DFT results

r2SCAN run on La2CuAuAl6 (space group P4mm, no. 99) finished: lanthanum 5d occupation number per atom = 2.3, lanthanum 5d band centre (filled states only, Fermi level at zero) = -2.13 eV, lanthanum 4f occupation number per atom = 0.1, lanthanum 4f band centre (filled states only, Fermi level at zero) = -1.63 eV, copper 3d occupation number per atom = 9.7, copper 3d band centre (filled states only, Fermi level at zero) = -3.57 eV
r2SCAN shifted to the HSE06 gap run on RbEuBeF6 (space group P2_1/m, no. 11) finished: static index of refraction (electronic only) = 1.43, electronic contribution to the dielectric constant = 2.03, real part of the complex refractive index at 589 nm = 1.43, birefringence Δn at long wavelengths = 0.013, double refraction for 589 nm light = 0.014, ν_d = 130
r2SCAN run on Nb5Rh6Pd (space group Immm) finished: electric field gradient V_zz at Pd = -4.81 ×10²¹ V/m², palladium electric field gradient (EFG) asymmetry parameter = 0.23, Pd NQCC (absolute value) = 76.7 MHz, Pd NQR frequency ν_NQR (highest line) = 22.8 MHz
r2SCAN+rVV10 run on Cu3(TeO3)2Br2 (space group C2/m, no. 12) finished: density = 5.19 g/cm³
r2SCAN shifted to the HSE06 gap run on Na2PtH4 (space group I4/mmm, no. 139) finished: optical absorption edge at 1 μm⁻¹ (direct transitions only) = 3.25 eV, calculated absorption edge offset above E_g = 0.03 eV, optical absorption edge at 10 μm⁻¹ (direct transitions only) = 3.97 eV, direct-transition absorption coefficient α(589 nm) = 0.00 per μm, ideal solar cell efficiency η (thickness L = 0.5 μm, direct absorption) = 2.5 %
r2SCAN run on GdPdAuSi2 (space group I-4m2, no. 119) finished: gadolinium 5d occupation number per atom = 2.2, gadolinium 5d band centre (filled states only, Fermi level at zero) = -2.84 eV, gadolinium 4f occupation number per atom = 7.1, gadolinium 4f band centre (filled states only, Fermi level at zero) = -5.54 eV, palladium 4d occupation number per atom = 9.3, palladium 4d band centre (filled states only, Fermi level at zero) = -3.67 eV
r2SCAN+U run on Tl2Pu2Cl7 (space group Cmmm) finished: closest Pu–Cl contact distance = 2.86 angstrom, closest Tl–Cl contact distance = 3.11 angstrom
r2SCAN run on Zr4ZnAl (space group I422) finished: zirconium 4d occupation number per atom = 3.2, zirconium 4d band centre (filled states only, Fermi level at zero) = -1.23 eV, zinc 3d occupation number per atom = 9.9, zinc 3d band centre (filled states only, Fermi level at zero) = -7.31 eV, aluminum 3p occupation number per atom = 2.7, aluminum 3p band centre (filled states only, Fermi level at zero) = -2.29 eV
r2SCAN run on V6IrGe (space group Pm-3) finished: heat of formation = -0.45 eV/atom
r2SCAN run on Na2Li2PbO4 (space group C2/m, no. 12) finished: energy separation between the two highest valence bands = 0.00 eV
r2SCAN + SOC run on K2MgBeP2 (space group Ibam, no. 72) finished: valence-band spin splitting Δ_v = 0.00 meV, valence-band spin-splitting strength α_v = 0.00 eV Å, spin-orbit-induced spin splitting in the conduction band = 0.00 meV, spin-splitting strength α in the conduction band = 0.00 eV Å
HSE06 run on Na2CaIrCl8 (space group P2/m) finished: calculated minimum direct energy gap = 1.32 eV
r2SCAN run on SrTiN2 (space group P4/nmm, no. 129) finished: ⟨q_Bader⟩(Sr) = 1.48 e, ⟨q_Bader⟩(Ti) = 1.96 e, ⟨q_Bader⟩(N) = -1.72 e
r2SCAN run on MgTi2Se4 (space group C2/m, no. 12) finished: 3d-projected local density of states at the Fermi level per eV per titanium atom = 0.70, 4p-projected local density of states at the Fermi level per eV per selenium atom = 0.063
r2SCAN run on Ca2PdAuP2 (space group P-6m2) finished: stiffness matrix element C11 = 179 GPa, stiffness matrix element C12 = 102 GPa, stiffness matrix element C13 = 34.6 GPa, stiffness matrix element C33 = 103 GPa, stiffness matrix element C44 = 30.7 GPa
r2SCAN run on HfTaTc2 (space group Fm-3m, no. 225) finished: Re ε_r at 633 nm wavelength = 19, dielectric loss factor ε″ at 633 nm wavelength = 14
r2SCAN+rVV10 run on RbNaTl2Br8 (space group I-4, no. 82) finished: effective hole mass parallel to the ab plane = 2.7 m0
r2SCAN run on ZrPtZn2 (space group Cmcm, no. 63) finished: electric field gradient V_zz at Zr = 7.21 ×10²¹ V/m², zirconium electric field gradient (EFG) asymmetry parameter = 0.56, Zr NQCC (absolute value) = 30.7 MHz, Zr NQR frequency ν_NQR (highest line) = 8.73 MHz, electric field gradient V_zz at Zn = 2.82 ×10²¹ V/m², zinc electric field gradient (EFG) asymmetry parameter = 0.73
r2SCAN run on Sc3Ru3Ge2P (space group P-62m, no. 189), Mössbauer signal from 99Ru nuclei finished: isomer shift at Ru nuclei with respect to a metallic Ru absorber = -0.40 mm/s, signed quadrupole coupling constant (QCC) of Ru = 0.55 mm/s, electric field gradient V_zz at Ru = 7.16 ×10²¹ V/m², ruthenium electric field gradient (EFG) asymmetry parameter = 0.46
r2SCAN + SOC run on CrMnCoSi (space group F-43m, no. 216) finished: chromium orbital moment m_orb for S ∥ a = -0.012 μ_B, manganese orbital moment m_orb for S ∥ a = 0.016 μ_B, cobalt orbital moment m_orb for S ∥ a = 0.034 μ_B
r2SCAN run on V4CuGaC2 (space group P-6m2) (remark: metallic, and in good metals electrons carry most of the heat) finished: ratio of bulk modulus to shear modulus = 1.93, speed of longitudinal sound waves = 7.05 km/s, shear wave velocity = 3.90 km/s, average acoustic velocity = 4.34 km/s, Debye temperature T_D = 572 K, minimum lattice thermal conductivity = 1.6 W/(m·K)
HSE06 run on Sr3HfGe2O9 (space group P-3m1) finished: calculated minimum direct energy gap = 4.48 eV, calculated E_gap with SO coupling = 4.27 eV, calculated E_g^dir (with SOC) = 4.48 eV
r2SCAN + SOC run on K2PdBr4Cl2 (space group C2/m) finished: valence-band spin splitting Δ_v = 0.00 meV, valence-band spin-splitting strength α_v = 0.00 eV Å, spin-orbit-induced spin splitting in the conduction band = 0.00 meV, spin-splitting strength α in the conduction band = 0.00 eV Å
r2SCAN shifted to the HSE06 gap + SOC run on TlLaI (space group R-3m, no. 166) finished: static index of refraction (electronic only) = 3.55, electronic contribution to the dielectric constant = 12.6, real part of the complex refractive index at 589 nm = 3.54, birefringence Δn at long wavelengths = 0.439, double refraction for 589 nm light = 0.276, optical absorption edge at 1 μm⁻¹ (direct transitions only) = 0.99 eV